Simulation summary

crystal	symmetry	system	theory	remark	result
neutral Cl atom interacting with a neutral Os atom in vacuum	-	head-on approach along the lowest potential curve found, at the stated c.m. energy	scalar-relativistic r2SCAN	not checked against measurements; lacks spin-orbit coupling, which matters here	r_min(E = 1 eV) 1.677 angstrom; r_min(E = 3 eV) 1.621 angstrom; r_min(E = 10 eV) 1.489 angstrom; r_min(E = 30 eV) 1.300 angstrom; r_min(E = 100 eV) 1.055 angstrom
Cr-doped polar orthorhombic Hf0.5Zr0.5O2 (Pca2₁) with Cr on 6.25% of cation sites and charge-compensating vacancies on 1.56% of O sites	-	zero stress, single Hf15Zr15Cr2O63 SQS cell, homogeneous polarization switching with polar and spacer layers interchanged	DFT-r2SCAN	not checked against measurements	ΔE(reversed − initial), same dopant site occupancy 19.5 meV per formula unit; spontaneous polarization Ps (half the switched charge along c) 44.5 μC cm⁻²
shorted metal/GaN/metal structure ((0001)-oriented wurtzite film, Hf(0001) electrodes)	-	8 cation planes thick, hcp Hf strained to fit the film, single domain	r2SCAN+rVV10	not checked against measurements; an interface reacted	normal component of the zero-field polarization for the geometry of the film's central layers, measured from the centrosymmetric layered hexagonal structure 136.8 μC cm⁻²; electric displacement D at the film center 140.4 μC cm⁻²; out-of-plane strain at the film center relative to bulk with the same in-plane lattice parameters 0.0 %
(111)-oriented CoSi2 with a bare surface ending in the atomic planes Si, Co, Si	-	N atom (bonded to 2 C and Sn, and to Si of the surface; N-C 1.46 to 1.47 Å, N-Sn 2.46 Å, N-surface Si 1.86 Å; one of 2 alike) of intact adsorbed Sn(NMe2)4, θ = 0.91 nm⁻²	PBEsol ΔSCF on r2SCAN+rVV10 geometries	not checked against measurements; partly dissociated, with a bond stretched by over 18%; at best metastable, as a reacted form is lower	Fermi-referenced nitrogen 1s binding energy plus the adsorbate-free surface's work function, minus the 1s binding energy of nitrogen bonded to 2 C and Sn in gaseous Sn(NMe2)4 0.34 eV
InGaZnO4 in a low-density amorphous state at 5.24 g/cm³	-	O atom (bonded to 1 In and 3 Zn; 3.75 Å from the defect) at an O vacancy (charge 0; the missing O was bonded to 1 In, 1 Ga and 1 Zn; nearest metals Ga at 1.5 Å, In at 1.9 Å, Zn at 3.0 Å, Zn at 3.4 Å and Zn at 3.7 Å)	DFT-r2SCAN	not checked against measurements; a learned potential made the glass; with the core hole its sign may differ	O 1s BE shift (initial state only) vs. mean O BE of the defect-free film 0.10 eV; defect-induced initial-state shift in the O 1s binding energy of the same atom 0.00 eV
(-111)-oriented monoclinic HfO2 after surface hydroxylation (2.3 × 10¹⁴ terminal and 2.3 × 10¹⁴ bridging OH groups/cm²)	-	C atom (bonded to H, O and C) of intact adsorbed benzaldehyde, θ = 0.76 nm⁻²	r2SCAN+rVV10	-	bonded C–H distance 1.10 angstrom; bonded C–O distance 1.23 angstrom; C-C bond distance 1.45 angstrom; height z (z = 0 at the top heavy atom of the adsorbate-free surface) 1.5 angstrom
T-phase (P42/nmc) ZrO2 (112) film with 8 layers of metal ions and vacuum on both sides	-	indexed with a = 3.6 Å, b = 3.6 Å, c = 5.2 Å, coverage of 3 NH3 per 37 Å² on each surface	LDA on r2SCAN+rVV10 geometries	not checked against measurements; it may have no barrier to the lower form; only metastable	surface energy (mean of both faces, relative to the crystal and free NH3 at 0 K) 0.10 J/m²; total energy referenced to the bulk monoclinic (P21/c) crystal and isolated NH3 molecules at T = 0 K 82.6 meV per cation; ΔE per adsorbed NH3 with respect to the clean film (negative when adsorption is favored) -1.309 eV
clean Mo(110)	-	reaction MoCp2H2 → MoH(C5H5)2* + H* (MoCp2H2 = bis(cyclopentadienyl)dihydridomolybdenum), 1.12 nm² surface unit cell, gas-phase pressure of 10 Pa	transition-state theory on rev-vdW-DF2//r2SCAN+rVV10	this method missed its lab check on sticking probabilities; a lower path may exist; the adsorbed molecule has a nearly broken bond; the saddle may be that of another motion	Arrhenius parameter Ea for the rate constant from the adsorbed state at 250 °C 0.28 eV; log10 of the first-order rate constant for reaction of the adsorbed species, in s⁻¹, at 250 °C 10.2
SiCl4 on the 2×1 reconstructed Si(100) surface terminated by one F per dimer atom	-	associative (non-dissociative) adsorption at 0.85 nm⁻²	r2SCAN+rVV10	not checked against measurements	E_ads (negative for stable adsorption) -0.33 eV
reaction Ru(C2H5)Cp(CO)* → Ru(C2H5)(CO)* + (Cp)* on Ru(0001)	-	-	rev-vdW-DF2	this method puts whole depositions too far uphill	energy of reaction with all species adsorbed separately -0.72 eV
gaseous Re(O)Me	-	name: methyloxorhenium	CCSD(T)//ωB97X-D3(BJ)	not checked against measurements; spin-contaminated	vertical electron affinity (VEA) 1.14 eV
wurtzite AlN with P on 2.08% of the anion sites	-	stress-free, Al48PN47 cell	DFT (LDA)	-	stiffened longitudinal acoustic velocity along c 10.88 km s⁻¹
hydroxylated α-Al2O3(0001), with 15.3 bridging OH per nm²	-	band of the antisymmetric deformation of CH3 bonded to N (mixed with the antisymmetric deformation of CH3 bonded to Si; 4 modes per cell) at the reacting site after the step O-H* + SiMe2(NMe2)2 → O-SiMe2(NMe2)* + HNMe2, 1.4 nm² cell	r2SCAN+rVV10	not checked against measurements; the product may have lower forms	IIR per cell (E ⊥ surface) 13 km/mol
decomposition of surface-bound Al(CH3CH(CH2)CH3)(C5H5) into adsorbed Al(CH3CH(CH2)CH3) and cyclopentadienyl fragments on the (110) face of CoAl terminated by aluminum and cobalt	-	-	RPBE//rev-vdW-DF2	this method puts whole depositions too far uphill; the program warned about an electronic state	energy of reaction with all species adsorbed separately -0.02 eV
the aqueous cleavage of the Si-Si bond of SiH(SiH3)2-SiH3 (a cluster model of silicon) by two HF	-	3 further explicit waters, etchant at 1 mol/L, its parts already together, associative path	LC-ωPBE-D3(BJ)/SMD//B3LYP-D4	this method missed its lab check; the change with temperature is unreliable	per-bond log10 TST rate (rate in s⁻¹) for 1 M preassociated etchant at T = 80 °C -10.5
gaseous SnClI2⁺	-	singlet, cation of: chlorodiiodotin	ωB97X-D3(BJ)	-	Sn–Cl interatomic distance 2.239 angstrom; center-to-ligand Sn-I separation 2.538 angstrom; Cl–Sn–I interatomic angle 117 °; I–Sn–I interatomic angle 126 °
a 4-atom Cu cluster on bare MgO(100)	-	unreacted with the surface	DFT-PBEsol	the same calculation in r2SCAN+rVV10 missed its lab check; the flat form isn't level	energy of the heaped or upright form less the flat-lying form -0.14 eV
dissociation of adsorbed CH3C into adsorbed CH2C and H on Ir(111)	-	-	rev-vdW-DF2	not checked against measurements	energy of reaction with all species adsorbed separately 0.20 eV
parallel bilayer of MoS2 with its upper layer shifted 1/6 of the cell's long diagonal from AbA AbA stacking	-	under a vertical pressure of 1 GPa, sites lettered from the bottom, anions in capitals, AbA BcB is at 1/3	r2SCAN+rVV10	not checked against measurements	H − H(AbA BcB) 61.72 meV per unit cell; vertical distance between the nearest atomic planes of adjacent layers 3.323 angstrom; Δφ (electrostatic potential in vacuum, above minus below) -12.3 mV
amorphous SiO2 with 4.1 OH/nm²	-	band of the antisymmetric C-H stretch of CH3 bonded to Si (4 modes per cell) at the reacting site after the step O-H* + O-SiMe2(NMe2)* → (O)2SiMe2* + HNMe2 (earlier: SiMe2(NMe2)2 binds at O-H and loses NMe2 as HNMe2), 1.5 nm² surface cell	rev-vdW-DF2	one small patch, and a learned potential made the glass; the product may have lower forms	avg. bond length (stretching bonds) 1.101 angstrom
Si-N bond breaking in silicon nitride (modeled by the cluster Si(OH)3-NH2) by an aqueous etchant of HF plus HCl	-	microsolvated by 3 additional H2O, c(preassociated etchant) = 1 mol/L, associative path	ωB97M-V/SMD//B3LYP-D4	this method missed its lab check; the change with temperature is unreliable; ωB97M-V's Si-N barriers are far below those from measured etch rates	Δ‡G at 80 °C (greatest increase from the reactants or any preceding local minimum, counting those off the path) 18.3 kJ mol⁻¹; per-bond log10 TST rate (rate in s⁻¹) for 1 M preassociated etchant at T = 80 °C 10.2
boron nitride	F-43m	-	DFT-HSE06	-	B–N interatomic distance (4 closest N neighbours) 1.56 angstrom; stretching force constant between boron and each of its 4 nearest nitrogen atoms 10.5 eV/Å²
initially bare Cu(110), after adsorbing 11.2 I per nm²	-	removal of one surface atom as CuI(g), 0.72 nm² cell	rev-vdW-DF2//r2SCAN+rVV10	not checked against measurements; a rebuilt layer, which a real surface needn't reach; an upper bound	removal energy at the easiest site found, with any ligands taken from the surface 2.35 eV
a-SiO2/a-InGaZnO4 stack	-	model's only O atom bonded to two Si and one Zn in the amorphous SiO2 in a stack	PBEsol on HSE06 geometries	atoms' shifts narrowly missed their lab check; one small model of the interface; includes this model's interface dipole	O 1s initial-state CLS with respect to the average line position in the a-InGaZnO4 interior 0.08 eV
gas-phase reaction Ru(tmm)(CO)2 + HOSiH2OSiH2OH → RuH(OSiH2OSiH2OH)(tmm)(CO)2	-	second reactant: a molecular model of a pair of neighbouring silanols; surface modeled: silica; tmm: trimethylenemethane	ωB97X-D3(BJ)	the new group bends back onto the metal, which a surface may not allow; a species has a lower, rearranged form; a species is a high-lying triplet, not what would really form	H···O separation in the product after cleavage of this bond 2.61 angstrom; product Mayer bond order for the broken hydrogen–oxygen bond 0.00; interatomic distance R(Ru-H) of the newly created bond in the product 1.56 angstrom; Mayer bond order of the product's new ruthenium–hydrogen bond 0.87; interatomic distance R(Ru-O) of the newly created bond in the product 2.05 angstrom; Mayer bond order of the product's new ruthenium–oxygen bond 0.49
surface reaction TiBr4* + H* → TiBr3* + HBr* on the Si-terminated (111) surface of C54 TiSi2	-	-	optB88-vdW//rev-vdW-DF2	the same calculation in rev-vdW-DF2 missed its lab check	activation energy relative to the separately adsorbed reactants 1.23 eV
rutile polymorph of TiO2	-	(101) film, 0% epitaxial strain, I212121 structure	DFT-PBEsol	not checked against measurements; its symmetry isn't settled	lowest non-acoustic phonon frequency at the gamma point (24-atom cell, LO-TO splitting omitted) 9 1/cm; Gamma-point frequency of the top optical branch (24-atom cell, nonanalytic term omitted) 795 1/cm
Ge(110) with adsorbed H covering the rest of the surface	-	band of the bend of GeH bonded to three Ge (the lower in wavenumber of 2 such; one mode per cell) at the reacting site after the step GeH3* → GeH* + H2(g) (at two bonded surface atoms (Ge-GeH3 and Ge-H)), 1.4 nm² surface cell	DFT-PBEsol	the product may have lower forms	harmonic vibrational frequency 525 1/cm
SiH2I2(a) → SiHI2(a) + H(a) on the (110) face of CsCl-prototype RuSi terminated by both Ru and Si	-	-	r2SCAN+rVV10//rev-vdW-DF2	the same calculation in rev-vdW-DF2 missed its lab check; the barrier may be too low, as DFT didn't follow the whole path; it probably has a faster way to split; the saddle is mainly another motion than the bond's breaking	barrier height from the adsorbed reactant to the transition state 0.28 eV; transition-state level on the energy profile, with the gas-phase reactant as zero -1.81 eV
zinc-blende cadmium(II) telluride	F-43m	-	DFT-r2SCAN	-	maximum phonon frequency (216-site supercell, no LO-TO splitting) 158 1/cm
titanium trialuminide	I4/mmm	Cl substituting for Ti in an off-center position, D0_22 structure	DFT-r2SCAN	not checked against measurements	E_f − E_f,min for Cl sites, Al-rich limit bounded by zero native defect formation energy 0.00 eV; E_f − E_f,min for Cl sites, Ti-rich limit bounded by zero native defect formation energy 2.24 eV; relative formation energy of Cl (most stable site = 0) at chemical potentials midway between the two limits 0.92 eV
amorphous Ga-Zn oxide (Ga:Zn = 1:2)	-	hydroxyl's O at interstitial H (charge +1)	HSE06 ΔSCF on r2SCAN geometries	a learned potential made the glass; most sites include a lasting rearrangement of the glass	O 1s binding energy shift scatter (1σ, 8 sites) 0.58 eV